Simulation summary

Formula	Space group	System	Functional	Remark	Substitutional energy [eV]
Cu3Au-type MnNi3	-	W_Mn defect, 1/8 substitution	AM05	doubtful: it includes the strain energy of another functional's geometry	-0.33
In4N3P	P3m1	Sn substituting for In (site 2 of 4), 1 in 16	r²SCAN	-	0.82
LaPd2Al2	P4/nmm	Ag substituting for Pd (4-fold site), 1 in 16	HSE	doubtful: it includes the strain energy of another functional's geometry	1.58
orthorhombic Ga2AlN2As	Imm2	Mg_Al defect, 1/5 substitution	LDA	doubtful: it includes the strain energy of another functional's geometry	-0.07